Simulation summary

According to r²SCAN, cubic KPbF3 (P213, no. 198) has a magnetic moment per atom of 0.0 Bohr magnetons per atom.
According to r2SCAN+U, tetragonal AgMoF8 (P42/m, no. 84) has a magnetic moment per atom of 0.0 Bohr magnetons per atom.
According to r2SCAN+U, rhombohedral nickelic oxide (R-3, no. 148) has a magnetic moment per atom of 0.4 Bohr magnetons per atom.
At the r2SCAN+rVV10 level, Sb2O3 (Ama2) shows a magnetic moment per atom of 0.0 Bohr magnetons per atom.
At the GGA-PBE level, vacancy-ordered double perovskite cesium chlorostannate (Fm-3m, no. 225) shows a magnetic moment per atom of 0.0 Bohr magnetons per atom.
At the r2SCAN+rVV10 level, rhombohedral YAgTe2 (R-3m, no. 166) shows a magnetic moment per atom of 0.0 Bohr magnetons per atom.
According to r²SCAN, hexagonal CoNiP (P-62m, no. 189) has a magnetic moment per atom of 0.0 Bohr magnetons per atom.
According to GGA-PBE, trigonal sodium yttrium bromide (P-31m, no. 162) has a magnetic moment per atom of 0.0 Bohr magnetons per atom.